Calculated properties

- rhombohedral ordered Si<sub>0.5</sub>Sn<sub>0.5</sub> in R3m: PBE+D3(BJ) (remark: doubtful) density of states within about 0.4 eV of the Fermi energy 0.109 states/eV per atom
- TiTaRe2 in Fm-3m: revTPSS density of states within about 0.4 eV of the Fermi energy 0.533 states/eV per atom
- Ag in Fm-3m, Mn substituting for Ag, 1 in 27: DFT-LDA (remark: doubtful) density of states within about 0.4 eV of the Fermi energy 0.330 states/eV per atom
- TiP-type zirconium monoarsenide in P6<sub>3</sub>/mmc, neutral vacant zirconium site (Va<sub>Zr</sub>), 32-atom cell: r2SCAN meta-GGA density of states within about 0.4 eV of the Fermi energy 0.386 states/eV per atom